| crystal | space group | theory | result |
|---|---|---|---|
| GdTc2P2 | I4/mmm | r2SCAN meta-GGA | site moments (Gd) 7.09 μB; site moments (Tc) -0.04 μB |
| Ba2Pd5Ga4 | Fmmm, #69 | r2SCAN meta-GGA | formation energy -0.73 eV/atom |